Calculations on Sc single atom + V_S(top) + V_S(bottom), nearest pair, in free-standing 1T-TiS2 monolayer (transition state for permeation through the layer) with r2SCAN+rVV10 yield an out-of-plane distance from the centre plane of the sheet of 0.95 angstrom, a net Bader charge of Sc of 1.67 e, a Hirshfeld spin moment of Sc of 0.11 Bohr magnetons, a M_tot of 5 Bohr magnetons, a shortest Sc–S interatomic distance of 2.43 angstrom and a shortest Sc–Ti interatomic distance of 2.74 angstrom.
With HSE06, we obtain for vanadium substituting for Zn in sphalerite (ZnS) (total spin moment of 2 μB in the +1 charge state and 3 μB in the 0 charge state) an offset ΔQ of the potential energy curve minima for charge states +1 and 0 of 2.45 amu^½ Å and a largest single-atom relaxation between charge states +1 and 0 of 0.23 angstrom.
With PBEsol on HSE06 geometries, we obtain for the O-vacancy pair (ON–VB) in h-BN in P63/mmc (at the measured lattice, charge -1, spin 1/2, about C2v symmetry, nucleus: N with 3 B at 1.43 to 1.47 Å, 2.47 Å from the atom with the most spin, mean of 2 alike) an isotropic part of the nitrogen-14 hyperfine tensor of 7.60 MHz, a ¹⁴N anisotropic hyperfine constant b (A∥ = a + 2b) of 1.31 MHz, a ¹⁴N nuclear quadrupole coupling constant of -0.14 MHz and an integrated spin magnetization in the atom's Voronoi volume of 0.021 electrons.
Calculations on a free-standing 1.01 nm thick (110) film of Nb3Al in Pm-3n (11 atomic layers, both faces Nb-terminated and cut 0.92 Å above the next Al layer, 300 K, current along [1-10]) with r2SCAN (remark: not checked against measurements; magnetic here, unlike the bulk, perhaps spuriously; functionals differ widely on its moments; another spin state competes) yield a ballistic conductance per unit width of 7.76 G₀/nm, a ballistic conductance per unit area of 0.594 ×10¹⁵ S/m², a ratio of ballistic conductance per cross-sectional area to that of the bulk of 0.594, a (σ/τ)/(σ/τ)_bulk at equal constant τ of 0.522 and a majority-spin ballistic conductance fraction G_maj/(G_maj + G_min) of 47 %.